Task: estimate the DFT (r2SCAN) result for ScAgSi in P-62m.
Answer: net magnetic moment 0.0 μB per atom

Task: estimate the DFT (r2SCAN) result for Tl$_2$Ag$_2$SnS$_4$ (thallium silver tin sulfide) in Ibam.
Answer: net magnetic moment 0.0 μB per atom

Q: What does r²SCAN+rVV10 give for ordered Bi$_2$Te$_{1.5}$Se$_{1.5}$ in P$\bar{3}$m1?
A: The net magnetic moment is 0.0 μB per atom.

Q: What does r²SCAN+rVV10 give for CsSnS$_3$ (cesium tin sulfide) in P$\bar{1}$?
A: The net magnetic moment is 0.0 μB per atom.